Simulation summary

crystal; space group; system; functional; remark; mean C–O distance (defect C to 4 O neighbours) [Å]
alpha-quartz SiO2; P3221; C on Si's site next to Sn on Si's site, charge 0, C1 symmetry; HSE06 at r2SCAN's lattice; the structure may be metastable in r2SCAN; 1.385
monoclinic hafnia; -; point defect C(i), q = +4, point group C1; HSE06 at r2SCAN's lattice; the structure may be metastable in r2SCAN; 1.394